Calculated properties

Task: estimate the r²SCAN result for Lu3ScOs8 (space group P3m1).
Answer: density of states within about 0.4 eV of the Fermi energy 0.851 states/eV per atom and mixing energy relative to LuOs2 and ScOs2 in the P63/mmc structure 1.863 meV atom⁻¹

Task: estimate the r²SCAN result for SnGeSi3 (space group R3m).
Answer: density of states within about 0.4 eV of the Fermi energy 0.042 states/eV per atom

Task: estimate the RPBE result for CoNiSi4 (space group P4/mmm) (at a (001) biaxial strain of -2%).
Answer: density of states within about 0.4 eV of the Fermi energy 0.185 states/eV per atom

Q: What does r²SCAN give for IrMoO5 (space group Amm2)?
A: The density of states within about 0.4 eV of the Fermi energy is 0.276 states/eV per atom.

Q: What does r²SCAN give for a 2D slab of NbWS2Te2 (remark: doubtful)?
A: The density of states within about 0.4 eV of the Fermi energy is 0.469 states/eV per atom.

Task: estimate the GGA-PBEsol result for Co2NiRuSi8 (space group Fmmm).
Answer: density of states within about 0.4 eV of the Fermi energy 0.351 states/eV per atom

Q: What does GGA-PBEsol give for Sc2YN3 (space group P-3m1)?
A: The density of states within about 0.4 eV of the Fermi energy is 0.041 states/eV per atom.

Task: estimate the GGA-PBEsol result for a neutral missing Pt atom in fluorite-type platinum dialuminide (space group Fm-3m) (48 atoms per supercell).
Answer: density of states within about 0.4 eV of the Fermi energy 0.375 states/eV per atom

Task: estimate the GGA-PBE result for Li incorporated on the Mg sublattice (13-fold site) in MgAl (space group P2/m) (8.33% Li doping).
Answer: density of states within about 0.4 eV of the Fermi energy 0.373 states/eV per atom

Q: What does r²SCAN give for Fe incorporated on the Al sublattice (next to 6 Al, 4 Cu and 4 Ru) in RuCu2Al3 (space group Pmma) (1 out of 12)?
A: The density of states within about 0.4 eV of the Fermi energy is 0.291 states/eV per atom, the electron spin polarization in an energy window around EF is 1.69 %, the net μ_spin per cell is 3.536 μB and the largest local spin magnetic moment μ_spin is 3.055 μB.

Task: estimate the GGA-PBE result for NiAl (space group R-3m).
Answer: density of states within about 0.4 eV of the Fermi energy 0.498 states/eV per atom

Q: What does r2SCAN+D3(BJ) give for Bi incorporated on the S sublattice (next to 1 Nb and 2 W) in a sheet of NbW2S6 (1 out of 30)?
A: The density of states within about 0.4 eV of the Fermi energy is 0.301 states/eV per atom.

Task: estimate the GGA-PBEsol result for a neutral missing Se atom (next to 2 Sn and 1 Zr) in ZrSnSe4 (space group Imma) (24 atoms per supercell).
Answer: density of states within about 0.4 eV of the Fermi energy 0.248 states/eV per atom

Task: estimate the PW91 result for fluorite-type cobalt disilicide.
Answer: density of states within about 0.4 eV of the Fermi energy 0.367 states/eV per atom

Q: What does GGA-PBEsol give for neutral antisite Zr on the vanadium sublattice in C15 ZrV2 (24 atoms per supercell)?
A: The density of states within about 0.4 eV of the Fermi energy is 1.597 states/eV per atom.

Task: estimate the r²SCAN result for Fe3Co2Ni7 (space group P2/m).
Answer: density of states within about 0.4 eV of the Fermi energy 0.538 states/eV per atom, electron spin polarization in an energy window around EF -46.84 % and largest local spin magnetic moment μ_spin 3.101 μB

Task: estimate the r2SCAN+rVV10 result for Sb incorporated on the Se sublattice (site 3 of 3) in Nb2Mo2S5Se3 (space group P3m1) (16.7% Sb doping).
Answer: density of states within about 0.4 eV of the Fermi energy 0.339 states/eV per atom

Q: What does r²SCAN give for TiMo3CN3 (space group P3m1)?
A: The density of states within about 0.4 eV of the Fermi energy is 0.334 states/eV per atom.

Q: What does GFN1-xTB (tight binding) give for Cl incorporated on the S sublattice (site 1 of 7) in NbW3S7Se (space group P3m1) (1 out of 21) (remark: doubtful: the average over energy may be far from the value at the Fermi level itself, and can even change the other way)?
A: The density of states within about 0.4 eV of the Fermi energy is 0.240 states/eV per atom.

Task: estimate the r2SCAN+SOC result for LaYPd5Zn5 (space group P3m1).
Answer: density of states within about 0.4 eV of the Fermi energy 0.394 states/eV per atom

Q: What does GGA-PBEsol give for Hf substituting for Ti in C54 TiSi2 (space group Fddd) (1 in 12)?
A: The density of states within about 0.4 eV of the Fermi energy is 0.355 states/eV per atom.

Task: estimate the r2SCAN+rVV10 result for CSi4 (space group C2/m).
Answer: density of states within about 0.4 eV of the Fermi energy 0.075 states/eV per atom

Q: What does LDA give for Br incorporated on the Te sublattice (site 1 of 3) in TiMoSeTe3 (space group P3m1) (1 out of 12)?
A: The density of states within about 0.4 eV of the Fermi energy is 0.455 states/eV per atom.

Task: estimate the LDA result for In2PSb (space group R3m).
Answer: density of states within about 0.4 eV of the Fermi energy 0.091 states/eV per atom